First-principles data

## Ni(PF₃)₄(g) + 6 SiH₂I₂(g) → NiSi₂(s) + 4 SiHI₃(g) + 4 PF₃(g) + 4 H₂(g)
rev-vdW-DF2 results
remark: this method missed its lab check, putting depositions too far uphill
electronic reaction energy: 0.42 eV
reaction free energy with each gas at 1 bar (200 °C): -2.89 eV
reaction free energy with each gas at 1 bar (300 °C): -3.50 eV
reaction free energy with each gas at 1 bar (400 °C): -4.11 eV

## amorphous oxide of Ga and Zn in the atomic ratio 5:1, Ga atom (bonded to 4 O; 3.25 Å from the defect) at an O vacancy (charge +2; the missing O was bonded to 3 Ga and 1 Zn; nearest metals Ga at 2.1 Å, Ga at 2.3 Å, Ga at 2.8 Å, Zn at 2.9 Å and Ga at 3.1 Å)
LAK on r²SCAN geometries results
remark: such values missed their lab check; a learned potential made the glass; includes a lasting rearrangement of the glass; the sign means little, as η is near 1
quadrupole coupling C_Q of ⁷¹Ga: -22.3 MHz

## non-crystalline SiO₂ with 4.1 surface OH groups per square nanometer, reaction GeH4 → GeH3* + H* (with the H going to the surface's O, opening one of the surface's Si-O bonds), 1.45 nm² cell, gas at 10 Pa
transition-state theory on optB88-vdW//r²SCAN+rVV10 results
remark: r2SCAN+rVV10 missed its lab check on sticking probabilities; one patch of a glass that a learned potential made; the reference surface relaxed to a lower form; the slab has a lower form; with estimated vibrations
log10 of the rate constant of the reaction from the adsorbed state in s⁻¹ (250 °C): -11.5

## alpha-Al2O3 (R-3c), interstitial O, in its lowest form at each charge
r2SCAN meta-GGA results
remark: not checked against measurements
relaxation volume (charge 0): 7.7 Å³
slope of the formation energy with tensile biaxial strain in the (001) plane (charge 0): -221 meV/%
slope of the formation energy with tensile strain under uniaxial stress along [100] (charge 0, minimum over orientations): -99 meV/%
slope of the formation energy with tensile strain under uniaxial stress along [100] (charge 0, maximum over orientations): -37 meV/%

## gaseous niobium pentafluoride (NbF5), Nb atom (bonded to 5 F), isolated molecule
r²SCAN+rVV10 results
shortest bond length Nb-F: 1.84 Å
longest bond length Nb-F: 1.87 Å

## bare Si(100)-p(2×2) surface with asymmetric dimers, one impact of a neutral 15 eV Ar atom, incident along the normal, aimed at a point 0.1 Å from the highest Si atom, on a line that passes 0.10 Å from Si at the top and 1.82 Å from Si 1.4 Å below the top, slab at 0 K
r²SCAN+rVV10 on r²SCAN geometries results
remark: not checked against measurements; one trajectory, not a mean; too near zero to tell its sign
lasting energy change (of the relaxed slab and whatever left it, at rest, over the untouched slab and the free projectile): 0.41 eV

## antipolar Pbca phase of HfO₂ with 12.5% cation-site Sc and 6.25% anion-site F substitution, stress-free, one quasi-random Hf28Sc4O60F4 cell
r²SCAN+rVV10 results
effective coordination number of Sc: 7.0
mean bond length of Sc: 2.147 Å
effective coordination number of Hf: 6.8
mean bond length of Hf: 2.130 Å
effective coordination number of O: 3.5
mean bond length of O: 2.127 Å

## graphite cut parallel to the (0001) plane, one impact of a neutral 14 eV Ar atom, incident at 60° from the normal, on a line that passes 1.80 Å from C at the top and 0.95 Å from C at the top, slab at 0 K
r²SCAN molecular dynamics results
remark: one trajectory, not a mean
greatest depth of the Ar (below the host's highest atom, negative above it): -1.90 Å
closest approach of the projectile to any C atom: 2.21 Å
greatest recoil energy of any of the slab's C atoms: 0.75 eV